Calculated properties

formula; case; functional; remark; result
O vacancy near the interface of monoclinic ZrO₂(001) on amorphous SiO₂; 1.9 Å into the amorphous SiO2 from interface 2, at a site bonded to 2 Si; HISS; "one site in one model; not converged with the cell's size; the same calculation in HSE06 missed its lab check"; effective Hubbard correlation energy U of the defect at charge +1 -3.45 eV
a-InGaZnO (In:Ga:Zn = 1:3:2); "O atom (bonded to 2 In and 2 Zn; 2.92 Å from the defect) at an O vacancy (charge +2; the missing O was bonded to 1 In, 2 Ga and 1 Zn; nearest metals In at 2.0 Å, Ga at 2.3 Å, Zn at 2.4 Å, Ga at 2.4 Å and In at 2.7 Å)"; LAK on r²SCAN geometries; "such values missed their lab check; a learned potential made the glass; includes a lasting rearrangement of the glass"; electric quadrupole coupling constant C_Q of the O-17 nucleus -1.68 MHz
GaN; vacancy–Mn defect pair (Vac_{N}–Mn_{Ga}), net spin 4 μB at charge +3 and 3 μB at charge +2; DD-r²SCAN; "a lower electronic state was found; such barriers missed their lab check, and real ones can be far lower"; "Marcus-theory energy barrier to electron capture, initial charge +3 1.60 eV; classical thermal barrier for hole capture from the 1D configuration-coordinate model, starting charge state +2 0.01 eV; Marcus barrier for hole capture in charge state +2 0.01 eV"
Ti(CH₃)Cl₃ + N₂H₄ → Ti(NH₂NH)Cl₃ + CH₄ (gas-phase protonolysis); -; PW6B95-D3(BJ)//ωB97X-D3(BJ); the same calculation in ωB97M-V missed its lab check on transition metals' reaction enthalpies; enthalpy change of the reaction at 298 K -159.4 kJ/mol
parallel-stacked WSi₂N₄ bilayer on the sliding path from AbBcBbA BcCaCcB to AbBcBbA CaAbAaC stacking; under a vertical pressure of 1 GPa, sites lettered from the bottom, anions in capitals; LDA; the same calculation in r2SCAN+rVV10 missed its lab check; domain wall width w_shear (FK model) 6.67 nm
short-circuited IrO₂(100)/Pca2_1-Hf₀.₅Zr₀.₅O₂(001)/IrO₂(100) heterostructure with each electrode terminated by its O plane; 8 cation planes thick, ordered alloy, rutile IrO2 strained to fit the film, abrupt single-domain model, polarization counted from cubic fluorite, with 1/2 O removed and 1/2 F added for each outermost cation at its top interface, polarized toward the top interface; TASK on r²SCAN+rVV10 geometries; "the same calculation in HSE06 missed its lab check; an electrode reconstructed; the film became distorted at an interface"; "electron injection barrier at the electrode from which the polarization points away 4.28 eV; Φn (P pointing toward the interface) 2.37 eV; hole Schottky barrier height with polarization pointing away from the interface 1.06 eV; hole barrier Φh at the interface with positive bound polarization charge 2.97 eV"
(0001) surface of β-Si₃N₄ covered with NH₂ (6.0 nm⁻²) and NH (6.0 nm⁻²); "reaction N-H* + N-ZnEt* → (N)2Zn* + C2H6 (later ligand exchange; following N-H* + ZnEt2 → N-ZnEt* + C2H6; the grafted Zn is bonded to one N and one NH2 of the surface), 1.50 nm² cell"; r²SCAN+rVV10; -; "saddle-point distance R(H···C) of the bond formed in the reaction 1.40 Å; saddle-point distance R(Zn···N) of the bond formed in the reaction 2.19 Å; TS bond length of the scissile N-H bond 1.38 Å; TS bond length of the scissile Zn-C bond 2.24 Å; lower bound for the imaginary frequency ν‡ at the saddle point 1443 cm^-1"
4H-SiC (P63mc) with S on 2.78% of the Si sites (1.3×10²¹ cm⁻³); periodic array of neutral dopants, site beside 4 C (hexagonal), at the undoped r2SCAN lattice, site symmetry m, no spin-orbit coupling; HSE06 on r²SCAN geometries; "not checked against measurements; another form is close in energy, and other methods may prefer it"; "folding-corrected conduction band slope dE/dk relative to the undoped band's, at the energy one electron per dopant would fill up to 0.98; spectral weight of the unfolded conduction band at the level corresponding to one electron per dopant 74 %; relative S weight in conduction-band states at the one-electron-per-dopant filling level 3.7 %; replaced-atom character of the undoped conduction band at the energy corresponding to a filling of one electron per dopant 1.9 %"